Crystal & Space group & Theory & Result \\
\hline
MgV$_4$O$_{10}$ & Amm2 & r2SCAN+U & Pugh's ratio B/G 3.35; v$_l$ 5.92 km s⁻¹; transverse elastic wave velocity v$_t$ 2.74 km s⁻¹; mean sound speed 3.08 km s⁻¹; Debye temperature T$_D$ 385 K; κ$_L$,min 1.1 W/mK \\
ScVFe & Imma & DFT-r2SCAN & 44 component of the elastic stiffness tensor in Voigt notation 59.1 GPa; 55 component of the elastic stiffness tensor in Voigt notation 55.8 GPa; 66 component of the elastic stiffness tensor in Voigt notation 42.8 GPa \\
Mg$_8$Ir$_2$Au & C2/m & DFT-r2SCAN & bare intraband plasma frequency ħω_p 4.62 eV; lowest of the three principal unscreened plasma energies 4.17 eV; lowest plasmon energy 13.21 eV; −ε$_1$/ε$_2$ at 633 nm 0.38; fraction of incident sunlight absorbed by an opaque specimen 34 %; VLT (10 nm film) 26 % \\
Tb2Fe12P7 & Pm & DFT-r2SCAN & PDOS(E$_F$) of terbium 5d orbitals per eV per atom of Tb 0.27; PDOS(E$_F$) of iron 3d orbitals per eV per atom of Fe 0.66; PDOS(E$_F$) of phosphorus 3p orbitals per eV per atom of P 0.11 \\
K2PtTe2 & Immm & r2SCAN+rVV10 & density of states effective mass for electrons 2.0 m₀; N$_c$ at 300 K 7.2e+19 per cm³; energy distance from the lowest conduction band to the next 2.13 eV; hole eff. mass 1.4 m₀; m$_{dh}$* 1.8 m₀; valence band effective density of states N$_v$ at 300 K 5.9e+19 per cm³ \\
Ba$_6$P$_2$N & P2$_1$/c & r2SCAN+rVV10 & per-atom electron population of the occupied Ba(5p) states 6.0; centroid of the occupied Ba 5p PDOS (E$_{VBM}$ = 0) -14.15 eV; per-atom electron population of the occupied P(3p) states 4.8; centroid of the occupied P 3p PDOS (E$_{VBM}$ = 0) -2.08 eV; per-atom electron population of the occupied N(2p) states 4.7; centroid of the occupied N 2p PDOS (E$_{VBM}$ = 0) -2.08 eV \\
La$_2$Pd$_4$CuSn$_3$ & P-4m2 & DFT-r2SCAN & Re(ε) at 633 nm -1.1; dielectric loss factor ε″ at 633 nm wavelength 13 \\
Sr$_3$(Se$_2$O$_5$)(SeO$_3$)Cl$_2$ & Pnma & DFT-r2SCAN & ⟨V$_{Bader}$⟩(Sr) 17.2 Å^3; ⟨V$_{Bader}$⟩(Se) 15.7 Å^3; ⟨V$_{Bader}$⟩(Cl) 31.6 Å^3; ⟨V$_{Bader}$⟩(O) 14.8 Å^3 \\
BiVO$_3$F & P2$_1$/c & DFT-HSE06 & computed bandgap energy 3.37 eV \\
Sc$_6$GeC$_2$S$_3$ & C2/m & DFT-r2SCAN & EFG V$_{zz}$ (Ge) 9.79 ×10²¹ V/m²; Ge quadrupolar asymmetry parameter η$_Q$ 0.48; magnitude of C$_Q$(Ge) 46.4 MHz; position of the highest-frequency peak in the germanium NQR spectrum 7.58 MHz; EFG V$_{zz}$ (C) -0.26 ×10²¹ V/m²; C quadrupolar asymmetry parameter η$_Q$ 0.84 \\
Ba$_2$Mg$_3$In$_4$Al & P-4m2 & DFT-r2SCAN & maximum ρλ over the transport axes 53.0 ×10⁻¹⁶ Ω m² \\
K2Li2NpS4 & C2/m & DFT-HSE06 & computed minimum direct energy gap 2.66 eV \\
K(H2)(SH) & Pmc21 & r2SCAN+rVV10 shifted to the HSE06 gap & direct absorption edge (α = 1 μm⁻¹) 5.22 eV; computed absorption edge offset above E$_g$ 0.53 eV; direct absorption edge (α = 10 μm⁻¹) 5.33 eV; α$_{dir}$(589 nm) 0.00 per μm; ideal solar cell efficiency for a 0.5 μm thick absorber with direct absorption only 0.0 % \\
Rh3Te4 & C2/m & DFT-r2SCAN & ⟨V$_{Bader}$⟩(Rh) 17.5 Å^3; ⟨V$_{Bader}$⟩(Te) 25.7 Å^3 \\
Li$_8$Nb$_2$O$_9$ & P-1 & DFT-r2SCAN & computed bandgap energy 3.88 eV \\
LaPdAgSn$_2$ & I-4m2 & DFT-r2SCAN & interband ε$_2$ at 3 eV 9.7; interband ε$_2$ at 5 eV 9.0 \\